DFT results

Within r2SCAN on r2SCAN+rVV10 geometries, a freestanding HfO$_2$ membrane with (100) faces and 6 cation layers, derived from the antipolar orthorhombic Pbca polymorph (reference cell for hkl: 10.0 × 5.2 × 5.0 Å, adsorbate loading per face: 2 H$_2$O per 26 Å²) (remark: the same calculation in r2SCAN+rVV10 missed its lab check) is found to have a surface energy σ (mean of both faces, relative to the crystal and free H2O at 0 K) of -0.14 J/m² and an energy of adsorption on the initially bare film, per H$_2$O (negative when energetically favoured) of -1.847 eV.
a free-standing (111) film of 2 cation layers cut from polar orthorhombic (Pca21) Hf0.5Zr0.5O2 (polar axis c, Hf and Zr in alternate planes, 1×2 cell, with 1 × (O²⁻ added on the positive face and O²⁻ taken off on the negative face) per 91 Å² cell) was studied in r2SCAN on r2SCAN+rVV10 geometries (remark: not checked against measurements; it may have no barrier to the lower form; only metastable), where its surface energy σ (mean of both faces) equals 1.53 J/m², its E − E(bulk monoclinic P21/c) equals 1135.1 meV per cation, its energy change ΔE on adding charges to the faces of the bare film, per pair (negative if exothermic) equals 2.558 eV and its vacuum level offset ΔE$_{vac}$ (positive polar face minus negative polar face) equals 0.41 eV.
a free-standing (010) film of 6 cation layers cut from monoclinic (P21/c) ZrO2 (at -3% biaxial strain, bare) was studied in PBEsol on r2SCAN+rVV10 geometries (remark: not checked against measurements), where its surface energy σ (mean of both faces, relative to the equally strained crystal) equals 1.33 J/m², its total energy minus that of the strain-free bulk P21/c structure equals 391.6 meV per cation, its E$_{rel}$ of the parent bulk at equal strain (ref. unstrained bulk m-phase, P21/c) equals 41.8 meV per cation and its abs. face-to-face vacuum-level offset equals 0.00 eV.
Within LDA on r2SCAN+rVV10 geometries, a free-standing slab model of the anatase (I41/amd) TiO$_2$ (101) surface containing 2 cation layers (zero adsorbate coverage) (remark: not checked against measurements) is found to have a surface energy σ (mean of both faces) of 0.71 J/m² and an abs. face-to-face vacuum-level offset of 0.00 eV.